First-principles data

formula, symmetry, system, observed, functional, remark, result
HfAuNi4, F-43m, -, -, optB88-vdW, -, density of states within about 0.2 eV of the Fermi energy 0.617 states/eV per atom
Ni5Ti2, R-3m, -, -, r2SCAN, -, density of states within about 0.2 eV of the Fermi energy 0.996 states/eV per atom; spin polarisation near the Fermi level -40.31 %; maximum spin magnetic moment on a single atom 0.823 μB
Bi3NiPt, P21/m, uniaxial [001] strain of -0.75%, -, HSE06, -, density of states within about 0.2 eV of the Fermi energy 0.426 states/eV per atom; strain energy Es 0.002 meV per atom; stress along the uniaxial loading direction (positive for tension) -0.201 GPa
FeAl2B2, P4/mbm, -, -, HSE06, -, density of states within about 0.2 eV of the Fermi energy 0.224 states/eV per atom; spin polarisation near the Fermi level -36.01 %; maximum spin magnetic moment on a single atom 1.782 μB
CPbY3, Pm-3m, (110)-plane biaxial strain: +1.6%, -, MS2, -, density of states within about 0.2 eV of the Fermi energy 0.488 states/eV per atom
Ga2In6N, Fm-3m, -, -, LDA, doubtful, density of states within about 0.2 eV of the Fermi energy 0.315 states/eV per atom
AgSn2Te3, Immm, -, -, LDA, -, density of states within about 0.2 eV of the Fermi energy 0.409 states/eV per atom
Nb2Ni5Ta2, Immm, -, -, r2SCAN, -, density of states within about 0.2 eV of the Fermi energy 0.910 states/eV per atom
AgAuPd2Sn4, P-3m1, at the lattice parameters of Pd2AuCuSn4, -, LDA, -, density of states within about 0.2 eV of the Fermi energy 0.385 states/eV per atom
Al3Ga3Mn2, C222, (001)-plane biaxial strain: +2.4%, -, LDA, -, density of states within about 0.2 eV of the Fermi energy 0.452 states/eV per atom; spin polarisation near the Fermi level 29.52 %; maximum spin magnetic moment on a single atom 1.864 μB
ErP, P63/mmc, -, ErP (rock salt): ordered moment 5.7 μB (for Er), PBEsol+SOC, -, density of states within about 0.2 eV of the Fermi energy 3.421 states/eV per atom; maximum spin magnetic moment on a single atom 2.520 μB; maximum on-site orbital magnetic moment (absolute value) 3.318 μB
Ge3Se4, C2/m, (010)-plane biaxial strain: -0.8%, -, LDA, -, density of states within about 0.2 eV of the Fermi energy 0.369 states/eV per atom
Al5Co4Hf, P4/mmm, -, -, OFR2, -, density of states within about 0.2 eV of the Fermi energy 0.402 states/eV per atom
FeGaNi2, P4/mmm, -, -, HSEsol, -, density of states within about 0.2 eV of the Fermi energy 0.238 states/eV per atom; spin polarisation near the Fermi level 7.10 %; maximum spin magnetic moment on a single atom 3.199 μB
RuIr, P-3m1, -2% biaxial strain in the (0001) plane, -, rev-vdW-DF2, "doubtful: the average over energy may be far from the value at the Fermi level itself, and can even change the other way", density of states within about 0.2 eV of the Fermi energy 0.896 states/eV per atom
IrNi5, P-62m, "+1.5% biaxial strain in (0001), no Poisson relaxation", -, PBEsol, -, density of states within about 0.2 eV of the Fermi energy 1.605 states/eV per atom; spin polarisation near the Fermi level -59.00 %; maximum spin magnetic moment on a single atom 0.725 μB; strain energy Es 8.097 meV per atom; avg. in-plane stress (+ = tension) 7.753 GPa
GeWS2Se2, C2/m, -, -, HLE17, -, density of states within about 0.2 eV of the Fermi energy 0.386 states/eV per atom
AgAl4IrSc2, Amm2, (010)-plane biaxial strain: -1.5%, -, WC, -, density of states within about 0.2 eV of the Fermi energy 0.473 states/eV per atom
BSbSe, R-3m, (0001)-plane biaxial strain: +1.5%, -, rVV10, -, density of states within about 0.2 eV of the Fermi energy 0.149 states/eV per atom; strain energy Es 4.295 meV per atom; avg. in-plane stress (+ = tension) 2.217 GPa
As3PSn4, Pm-3m, -, -, r2SCAN+SOC, doubtful, density of states within about 0.2 eV of the Fermi energy 0.258 states/eV per atom
Co3GeSi, Cmcm, -, -, WC, -, density of states within about 0.2 eV of the Fermi energy 0.612 states/eV per atom; spin polarisation near the Fermi level -10.36 %; maximum spin magnetic moment on a single atom 0.555 μB
Au2Pd3NiIn2, Amm2, -, -, PBEsol, -, density of states within about 0.2 eV of the Fermi energy 0.329 states/eV per atom; Voigt–Reuss–Hill shear modulus 49.81 GPa; E_Hill 135.8 GPa; Poisson's ratio νH in the Hill approximation 0.363; polycrystalline longitudinal sound velocity 4.202 km/s; S-wave velocity of the polycrystalline material 1.948 km/s
V3Al, P63/mmc, -, -, SOGGA, -, density of states within about 0.2 eV of the Fermi energy 1.554 states/eV per atom
hexagonal PtSn, -, (11-20)-plane biaxial strain: +2.25%, -, BEEF-vdW, -, density of states within about 0.2 eV of the Fermi energy 0.462 states/eV per atom; avg. Fermi velocity vF 8.045 10⁵ m/s; strain energy Es 10.11 meV per atom; avg. in-plane stress (+ = tension) 3.260 GPa
CoSn2Si2, C2/m, -, -, TM, -, density of states within about 0.2 eV of the Fermi energy 0.467 states/eV per atom
PdSn4, Ccce, (001)-plane biaxial strain: +1%, -, PBEsol, doubtful, density of states within about 0.2 eV of the Fermi energy 0.406 states/eV per atom; strain energy Es 1.504 meV per atom
Au5Cu3, I4mm, at 8 GPa, -, r2SCAN+SOC, -, density of states within about 0.2 eV of the Fermi energy 0.265 states/eV per atom
Ir5W, Amm2, "+2.4% biaxial strain in (100), no Poisson relaxation", -, OFR2, -, density of states within about 0.2 eV of the Fermi energy 0.849 states/eV per atom
orthorhombic PdTi martensite, -, uniaxial [001] strain of -1%, -, SOGGA, -, density of states within about 0.2 eV of the Fermi energy 1.198 states/eV per atom; avg. Fermi velocity vF 2.970 10⁵ m/s; strain energy Es 1.071 meV per atom; stress along the uniaxial loading direction (positive for tension) -1.904 GPa
CoPd2PtSi5, P3m1, uniaxial [0001] strain of -3%, -, r2SCAN+SOC, -, density of states within about 0.2 eV of the Fermi energy 0.393 states/eV per atom; strain energy Es 4.817 meV per atom; stress along the uniaxial loading direction (positive for tension) -3.054 GPa
Co2Ni2Cu3, Imm2, -1% uniaxial strain along [001], -, PBEsol, -, density of states within about 0.2 eV of the Fermi energy 1.064 states/eV per atom; spin polarisation near the Fermi level -66.95 %; maximum spin magnetic moment on a single atom 1.666 μB; strain energy Es 0.814 meV per atom; stress along the uniaxial loading direction (positive for tension) -2.523 GPa
Ba2Cd4InSi3, P-4m2, at the lattice parameters of Ba2Ag4InSi3, -, HSE06, -, density of states within about 0.2 eV of the Fermi energy 0.243 states/eV per atom